DFT results

amorphous Al2O3 between TiN(001) electrodes, Al atom (bonded to 3 O at 1.84 to 1.87 Å; 1.6 Å from the defect's centre; 3.6 Å into the amorphous Al2O3 from the electrode's outer plane) at an O vacancy (2.2 Å into the amorphous Al2O3 from the electrode's outer plane) in a stack by r²SCAN ΔSCF (remark: atoms' shifts narrowly missed their lab check; one small model of the interface; the stack has a lower, rebuilt form; the oxide's binding energies are probably too high) → Al 2p core-electron binding energy (CEBE) from the Fermi level, with one-line calibration to experiment 75.33 eV
amorphous Al2O3 between TaN(001) electrodes, Al atom (bonded to 4 O at 1.73 to 1.81 Å; 3.4 Å into the amorphous Al2O3 from the electrode's outer plane) in a stack by PBEsol ΔSCF on r²SCAN geometries (remark: atoms' shifts narrowly missed their lab check; one small model of the interface; the stack has a lower, rebuilt form; the oxide's binding energies are probably too high) → Al 2p core-electron binding energy (CEBE) from the Fermi level, with one-line calibration to experiment 75.95 eV